Computed values

r2SCAN (four layers) gives oxygen adsorbed on Pt(111) strained by +2% an adsorption energy of oxygen at a coverage of 1/4 ML of -1.44 eV, a differential O chemisorption energy (1/4 → 1/2 ML) of -0.972 eV, an energy of adsorption of additional oxygen from 1/2 up to 1 monolayer coverage of 0.146 eV and a perpendicular stretch frequency ν⊥ of O adatoms at 1/4 ML of 440 cm-1.